Formula & Space group & System & Theory & Remark & Result \\
\hline
solid Mn(C7H11)(PMe3)(CO)2 (C7H11 has SMILES C=C(C)[CH-]C(=C)C) & - & molecular crystal, space group Pnma, 4 formula units per primitive cell & rev-vdW-DF2 & - & average manganese–carbon bond length 2.048 Å; average manganese–phosphorus bond length 2.221 Å; shortest intermolecular d(O···H) 2.56 Å; shortest intermolecular d(C···H) 2.86 Å; shortest intermolecular d(H···H) 2.35 Å \\
non-crystalline In-Ga oxide of metal composition In:Ga = 3:1 & - & O atom (bonded to 3 In at 2.05 to 2.12 Å), defect-free, quenched sample 8 & DFT-r2SCAN & such values missed their lab check; a learned potential made the glass & ¹⁷O quadrupolar coupling constant C_Q 5.40 MHz; electric field gradient asymmetry parameter 0.54 \\
third transition state in the aqueous cleavage of the Ga-O bond of [Ga(OH)3-OSi(OH)3]⁻ (a cluster model of a silicate of Ga) by HF2⁻ & - & 3 further explicit waters, etchant at 1 mol/L, a path on which the metal first binds the new group; at this point: Ga-O breaks & B3LYP-D4/C-PCM & continuum solvation is poor at so high a charge & imaginary frequency (absolute value) 82 cm-1 \\
4H-SiC & P63mc & Cl on C's site next to Sc on Si's site, 4H polytype, charge -1, spin 1/2, on the hexagonal site of C and the quasi-cubic site of Si, about C1 symmetry, nucleus: C with 4 Si at 1.86 to 1.90 Å, 4.37 Å from the atom with the most spin & r2SCAN on HSE06 geometries & - & ∫(ρ↑ − ρ↓) dV over the atom's Voronoi cell 0.013 electrons \\
nitrogen on the oxygen site with added fluorine near the interface of a-HfO2 on a-In2O3 & - & 2.3 Å into the amorphous In2O3 from interface 1 & HISS & one site in one model; includes a wider rearrangement of the stack; not checked against measurements & binding energy of F relative to a free F atom (positive if bound), charge state +4 before and after binding 5.33 eV; binding energy of F relative to a free F atom (positive if bound), charge state +3 before and after binding 5.87 eV; E_b(F) at E_F = E_C of a-In2O3 (vs. free F atom, E_b > 0 means bound) 4.09 eV \\
Pb diffusion along the Σ5 (310)[001] symmetric tilt grain boundary in fcc Rh & - & - & RPBE & the same calculation in r2SCAN missed its lab check & relative stability of substitutional Pb (energy above the lowest-energy Pb state there) 0.00 eV; ΔE(Pb_Rh–V_Rh) vs. the lowest-energy Pb configuration there 0.51 eV; energy of the Pb interstitial/interstitialcy relative to the lowest-energy Pb configuration there 0.87 eV \\
SnSSe/ZrS2 stack with the upper layer slid 5/12 of the long diagonal away from AbC CbA stacking, SnSSe uppermost in Se-Sn-S order from the bottom & - & sites lettered from the bottom, anions in capitals, strained to a common lattice, AbC AcB is at 1/3 & r2SCAN+rVV10 & not checked against measurements & relative stacking energy (AbC AcB set to zero) 9.58 meV per unit cell; interlayer spacing d (between the facing atomic planes) 3.157 Å; change in electrostatic potential from the bottom vacuum to the top vacuum -233.0 mV \\
A-La2O3 & - & native oxygen interstitial (O_i), net spin 0 μB at charge 0 and 1 μB at charge -1, in a metastable form at charge 0 & DD-r2SCAN & one charge is never the lowest (negative U) & configuration coordinate displacement ΔQ for the 0/-1 transition 6.07 amu^½ Å; maximum ionic displacement between the 0 and -1 charge states 0.93 Å \\
HfO2 (polar orthorhombic Pca2₁) doped with Tb on 6.25% of the cation sublattice and charge-balanced by vacancies on 1.56% of O sites & - & stress-free, one quasi-random Hf30Tb2O63 cell, uniform polarization reversal with oxygen crossing the cation planes, through Pbcm & DFT-PBEsol & the same calculation in r2SCAN+rVV10 missed its lab check; real films switch at far lower fields & ideal coercive field from the steepest point of the switching energy profile, forward 18.7 MV/cm; theoretical intrinsic coercivity from the steepest slope of the polarization-reversal path, backward 18.4 MV/cm \\
wurtzite GaN & P63mc & In on Ga's site next to a vacancy of Ga, net spin 1 μB at charge -2 and 0 μB at charge -3 & DFT-r2SCAN & such barriers missed their lab check, and real ones can be far lower & E_b,n (classical, CC diagram, q = -2 before capture) 0.01 eV; Marcus barrier height for electron trapping at the defect with charge -2 0.02 eV; Marcus activation energy for hole capture by the defect in charge state -3 1.23 eV \\
SnSSe (S-Sn-Se from the bottom) on HfSe2 bilayer sliding from AbC AbC to AbC BcA stacking & - & sites lettered from the bottom, anions in capitals, strained to a common lattice & rev-vdW-DF2 & not checked against measurements; sensitive to the choice of valence shells & layer–layer binding energy E_b in the AbC AbC stacking 18.93 meV/Å^2; sliding energy barrier from AbC AbC stacking 31.28 meV per unit cell; ΔE_b/A for sliding out of AbC AbC stacking 2.574 meV/Å^2; sliding energy barrier from AbC BcA stacking 6.97 meV per unit cell; peak shear stress τ_max, sliding from the AbC AbC stacking 500 MPa \\
MgZnO2:Ta (space group Pmc2₁) with Ta substituting 6.25% of Zn, [Ta_Zn] = 1.3×10²¹ cm⁻³ & - & ordered alloy, periodic array of neutral dopants, at the undoped r2SCAN lattice, site symmetry m, no spin-orbit coupling & TASK on r2SCAN geometries & not checked against measurements; another form is close in energy, and other methods may prefer it; dopant states pin the Fermi level, so the carrier count is an estimate & mean energy of the third-lowest Ta d level in the conduction band (above the valence band edge) 6.02 eV; bottom of the third-lowest Ta d level in the conduction band (above the valence band edge) 5.82 eV; top of the third-lowest Ta d level in the conduction band (above the valence band edge) 6.24 eV; filling of the third-lowest Ta d level in the conduction band 0.0 %; share on Ta of the third-lowest Ta d level in the conduction band 58 % \\
acidic W–O hydrolysis (cluster: WO2(OH)-OWO2OH, model for: WO3, etchant: aq. H3O⁺) & - & 4 further explicit waters, etchant at 1 mol/L, hydrolysis & r2SCAN-D4/SMD//B3LYP-D4 & this method missed its lab check; the vibrations don't confirm a saddle; the metal has fewer neighbors than in many solids, so may react far more easily than its film; the metal may hold too few waters; ωB97M-V's barriers on metals are below measured ones; forms with a further bridge, which can be much lower, were left out & maximum Gibbs energy rise from the reactants or any minimum to a later transition state at 25 °C 43.1 kJ/mol; base-10 logarithm of the per-bond Eyring rate in s⁻¹ at 25 °C and an etchant concentration of 1 mol L⁻¹ 5.2 \\
Mo & Im-3m & ordered alloy with W on 1 of 16 Mo sites, neutral Mo15W cell of symmetry Pm-3m, in tension along [100], other stresses relaxed & DFT-PBEsol & not checked against measurements; earlier instabilities weren't tested & theoretical tensile strength, taken at the first true-stress peak 30.1 GPa; engineering strain corresponding to the ideal tensile strength 12.5 % \\
amorphous In-Ga-Zn-O (In:Ga:Zn = 5:1:6) & - & O atom (neighbours Zn at 1.88 Å (which has 3 O), Zn at 2.01 Å (4 O), Zn at 2.02 Å (4 O), Zn at 2.10 Å (4 O); 2.3 Å from the defect) at an O vacancy with one H 4.0 Å away (charge 0; as H on metal; the missing O was bonded to 4 Zn; the metals nearest to the vacant site are Zn at 1.7 Å, Zn at 1.9 Å, Zn at 2.0 Å, In at 2.5 Å and Zn at 3.2 Å) & HSE06 on r2SCAN geometries & a learned potential made the glass; it may ionize in a larger cell; this form is never the stable one in HSE06 & l = 0 component of the spin population in the atom's PAW augmentation sphere 0.004 electrons; l = 1 projected spin population in the atom's PAW augmentation sphere 0.055 electrons \\
acidic Si–Ge hydrolysis (cluster: Si(OH)3-GeH3, model for: SiGe, etchant: aq. H3O⁺) & - & 3 further explicit waters, etchant at 1 mol/L, associative path & ωB97M-V/C-PCM//B3LYP-D4 & this method missed its lab check; the change with temperature is unreliable; probably too high, as the hydronium must stay beside the bond; ωB97M-V's barriers for Ge and SiGe are far above those from measured etch rates & base-10 logarithm of the per-bond Eyring rate in s⁻¹ at 80 °C and an etchant concentration of 1 mol L⁻¹ -9.8; base-10 logarithm of the per-bond Eyring rate in s⁻¹ at 160 °C and an etchant concentration of 1 mol L⁻¹ -7.6 \\
gaseous InClBr2 & - & name: dibromochloroindium & binary-encounter-Bethe (BEB) theory on G0W0 levels//ωB97X-D3(BJ) & not checked against measurements & total cross section for ionization by electron impact at 100 eV 14.6 Å²; total cross section for ionization by electron impact at 200 eV 11.4 Å²; total cross section for ionization by electron impact at 500 eV 6.65 Å²; total cross section for ionization by electron impact at 1000 eV 4.04 Å² \\
Al3Ru2 & I4/mmm & antimony on the aluminum site (Sb_Al), the lowest of the inequivalent sites & DFT-r2SCAN & not checked against measurements & heat of solution of antimony (references: bulk Sb and bulk Al) 1.29 eV \\
Si3H8* → SiH3SiHSiH3* + H* on the Si-terminated CoSi2(111) surface with 3.6 CO/nm² preadsorbed & - & 1.12 nm² cell & optB88-vdW//rev-vdW-DF2 & the same calculation in rev-vdW-DF2 missed its lab check on clean surfaces' barriers; an adsorbed state may be short-lived & reverse reaction barrier with respect to separately adsorbed products 1.10 eV \\
β-Si3N4(0001) with NH2 and NH coverages of 6.0 and 6.0 nm⁻² & - & band of the Si-N stretch of NH2 bonded to Si (mixed with the motion of the slab's own bonds; 5 modes per cell) at the reacting site before the step N-H* + Hf(NMe2)4 → N-Hf(NMe2)3* + HNMe2, 1.5 nm² cell & r2SCAN+rVV10 & such values missed their lab check in r2SCAN+rVV10 & lower end of the band's harmonic frequency range 824 cm-1; maximum harmonic wavenumber among the band's modes 848 cm-1; harmonic wavenumber for polarization perpendicular to the surface 848 cm-1; harmonic frequency ω as probed by a surface-parallel IR field 831 cm-1 \\
free-standing ZrO2 slab (parent phase: polar orthorhombic Pca21, orientation: (010), cation layers: 6) & - & polar axis c, with 2 HCl taken up on each face per 27 Å² cell & one-shot HSE06 on r2SCAN+rVV10 orbitals and geometries & not checked against measurements; the bare film is only metastable & average adsorption energy E_ads per HCl molecule, referenced to the clean slab (negative if favourable) -1.621 eV \\
WO2Cl2···GeH2 reactant complex on the gas-phase insertion pathway to WO2(GeH2Cl)Cl & - & singlet & ωB97X-D3(BJ) & - & r(W–Cl) of the scissile bond 2.30 Å; W–Cl Mayer BO (bond cleaved in the reaction) 1.07; separation of the tungsten and germanium atoms between which the reaction forms a bond 2.91 Å; Mayer bond order (MBO) of the W–Ge bond created during the reaction 0.27; separation of the germanium and chlorine atoms between which the reaction forms a bond 4.18 Å; Mayer bond order (MBO) of the Ge–Cl bond created during the reaction 0.00 \\
Si–C acid hydrolysis by H3O⁺(aq) in SiC or SiCO modeled as a Si(OH)3-CH2Si(OH)3 cluster & - & 3 further explicit waters, etchant at 1 mol/L, dissociative path & r2SCAN-D4/SMD//B3LYP-D4 & this method missed its lab check; probably too high, as the hydronium must stay beside the bond & Gibbs free energy of the reactant complex relative to the separated reactants at 25 °C 21.9 kJ/mol; G_rel of the first TS (H transfer) at 25 °C, referenced to the free reactants 143.6 kJ/mol; Gibbs free energy change from the isolated reactants to the first intermediate, in which the bond remains intact, at 25 °C 121.0 kJ/mol; G_rel(TS2) at 25 °C (Si–C bond rupture and H transfer, separated reactants = 0) 137.2 kJ/mol; relative Gibbs free energy of intermediate 2 at 25 °C (bond broken and not replaced, separated reactants = 0) 124.9 kJ/mol; relative Gibbs energy of the post-reaction complex (25 °C, separated reactants as zero) -60.4 kJ/mol \\
β-Ga2O3 & - & strontium on the gallium site (Sr_Ga), charge +2, spin 3/2, on the Ga site with 6 O at a mean 2.00 Å, about Cs symmetry, nucleus: Ga with 4 O at 1.83 to 1.92 Å, 4.67 Å from the atom with the most spin, mean of 2 alike & PBEsol on HSE06 geometries & a lower, rearranged state exists; a state with opposed spins is lower; the ground state is unsure; the isotropic part lacks core polarization & isotropic hf interaction constant a of ⁶⁹Ga -14.8 MHz; axial hyperfine coupling constant b of ⁶⁹Ga (with A∥ = a + 2b) 0.30 MHz \\